First-principles data

- Heusler TiFe2Sn in Fm-3m, (110) surface, 4.2 Å film: GGA-PBE (remark: doubtful) surface energy 1.74 J/m²
- SnGeO4 in Pmn21, neutral Sn-on-Ge antisite, 24-atom cell, from the pure elements: GGA-PBEsol defect formation energy 0.11 eV